Calculated properties

Task: estimate the PBEsol result for ordered Ta₀.₅Nb₁.₅Ni (Fmm2, #42).
Answer: bulk modulus B 215 GPa

Q: What does PBEsol give for MgLu₃O (Pm3̄m, #221)?
A: The bulk modulus B is 82 GPa.

Task: estimate the PBEsol result for BiSeO (I4/mmm).
Answer: bulk modulus B 78 GPa

Task: estimate the HSE06 result for AgYZn4 (P6/mmm).
Answer: bulk modulus B 74 GPa

Q: What does PET-OMAD-S (machine-learned potential) give for Ti₄PdInC₂ (P6̄m2, #187)?
A: The bulk modulus B is 147 GPa.

Q: What does PBEsol give for TaCu₃ (Pm3̄m, #221)?
A: The bulk modulus B is 178 GPa.

Task: estimate the PBEsol result for Nb₂MoPt (P4/mmm, #123).
Answer: bulk modulus B 236 GPa

Task: estimate the PBEsol result for MgTlBi (F4̄3m, #216).
Answer: bulk modulus B 38 GPa

Q: What does r2SCAN give for GaAlSe3 (R3c)?
A: The bulk modulus B is 80 GPa.

Task: estimate the PET-OMat-S (machine-learned potential) result for InGeSb₂ (R3̄m, #166).
Answer: bulk modulus B 50 GPa

Q: What does PBEsol give for CsScCdF₆ (P312, #149)?
A: The bulk modulus B is 27 GPa.

Q: What does PET-OMAD-S (machine-learned potential) give for lithium aluminum disulfide (P3̄m1, #164)?
A: The bulk modulus B is 64 GPa.

Task: estimate the HSE06 result for InAl4Sb4P (Cm).
Answer: bulk modulus B 58 GPa

Q: What does MACE-MPA-0 (machine-learned potential) give for LaRuCoAs₂ (I4̄m2, #119)?
A: The bulk modulus B is 91 GPa.

Task: estimate the PET-OMat-S (machine-learned potential) result for Hf2VCN2 (Cm).
Answer: bulk modulus B 235 GPa

Q: What does SevenNet-0+D3(BJ) (machine-learned potential) give for Zn₃SeTeS (Cc, #9)?
A: The bulk modulus B is 61 GPa.

Task: estimate the PBEsol result for Au₃Zn (P4/mmm, #123).
Answer: bulk modulus B 160 GPa

Task: estimate the SevenNet-l3i5 (machine-learned potential) result for Pd5Li (Cmmm).
Answer: bulk modulus B 141 GPa

Task: estimate the SevenNet-0 (machine-learned potential) result for Lu₅In (P4/mmm, #123).
Answer: bulk modulus B 55 GPa

Q: What does PBEsol give for CaAgI₂Br (C2, #5)?
A: The bulk modulus B is 26 GPa.

Q: What does BEEF-vdW give for TeAsBr (P3m1)?
A: The bulk modulus B is 13 GPa.

Q: What does MACE-MPA-0 (machine-learned potential) give for CaScCu2Ga2 (P-3m1)?
A: The bulk modulus B is 54 GPa.

Task: estimate the PBEsol result for In₃GaN₃Sb (R3m, #160).
Answer: bulk modulus B 96 GPa

Task: estimate the PBEsol result for LiGeP (R3m, #160).
Answer: bulk modulus B 43 GPa